Computed values

With RPBE//rev-vdW-DF2, we obtain for the decomposition of surface-bound (CH3)2NNH2 to surface-bound CH3N(CH2)NH2 and H on Rh(111) with 9.9 coadsorbed CO per nm² (in-plane cell area 1.01 nm²) (remark: the layer rearranges into a higher form than its reference, and a lower one may exist) a change in transition-state energy from the clean surface, with both energies relative to the gas of 0.97 eV. With rev-vdW-DF2, we obtain for the decomposition of surface-bound CH3CH2I to surface-bound CH2CH2I and H on Ru(0001) with 2.0 coadsorbed CH2CHCHCH2 per nm² (in-plane cell area 1.02 nm²) (remark: this method missed its lab check on clean surfaces' barriers; the saddle is mainly another motion than the bond's breaking; the clean surface's value is doubtful; further bonds break past the saddle; the top lies below the separated reactants or products) a change in transition-state energy from the clean surface, with both energies relative to the gas of 0.25 eV.